Formula	Symmetry	Theory	Result
tetragonal Ca2CoNi3Ge4	P-4m2, tetragonal	r²SCAN	per-atom electron population of the occupied Ge(4p) states 3.3; mean energy of the filled germanium 4p states measured from the Fermi level -3.31 eV
Ca2RhIr3As4	P-4m2	r²SCAN	per-atom electron population of the occupied As(4p) states 3.7; mean energy of the filled arsenic 4p states measured from the Fermi level -4.82 eV
NbAg2Zn3	P4/mmm	r²SCAN	per-atom electron population of the occupied Nb(4d) states 4.8; mean energy of the filled niobium 4d states measured from the Fermi level -1.92 eV; per-atom electron population of the occupied Ag(4d) states 9.9; mean energy of the filled silver 4d states measured from the Fermi level -5.25 eV; per-atom electron population of the occupied Zn(3d) states 10; mean energy of the filled zinc 3d states measured from the Fermi level -7.54 eV
Zr3SeCl7	P3m1	r²SCAN+rVV10	per-atom electron population of the occupied Zr(4d) states 2.7; per-atom electron population of the occupied Se(4p) states 4.4; band center ε_4p − E_VBM of occupied Se states -2.86 eV; per-atom electron population of the occupied Cl(3p) states 5.4; band center ε_3p − E_VBM of occupied Cl states -4.67 eV
monoclinic Na2CaI2Br2	C2/m, monoclinic	r²SCAN+rVV10	per-atom electron population of the occupied I(5p) states 5.7; band center ε_5p − E_VBM of occupied I states -1.17 eV; per-atom electron population of the occupied Br(4p) states 5.7; band center ε_4p − E_VBM of occupied Br states -2.59 eV
orthorhombic Li2NH (dilithium imide)	Pnma, orthorhombic	r²SCAN	per-atom electron population of the occupied N(2p) states 4.8; band center ε_2p − E_VBM of occupied N states -2.03 eV; per-atom electron population of the occupied H(1s) states 0.3; band center ε_1s − E_VBM of occupied H states -4.73 eV
Zr2Rh2Ge	C2/c	r²SCAN	per-atom electron population of the occupied Ge(4p) states 3.0; mean energy of the filled germanium 4p states measured from the Fermi level -3.52 eV
C16H10CoN12	C2/m	r²SCAN+rVV10	per-atom electron population of the occupied Co(3d) states 7.2; band center ε_3d − E_VBM of occupied Co states -1.88 eV; per-atom electron population of the occupied C(2p) states 2.6; band center ε_2p − E_VBM of occupied C states -5.33 eV; per-atom electron population of the occupied N(2p) states 3.5; band center ε_2p − E_VBM of occupied N states -5.11 eV